Simulation summary

Formula & Space group & System & Method & Uniaxial stress (tension positive) [GPa] \\
\hline
CsYIn$_2$I$_4$Br$_2$ & P1 & under uniaxial strain of +1% in the [001] direction & DFT-r2SCAN & 0.052 \\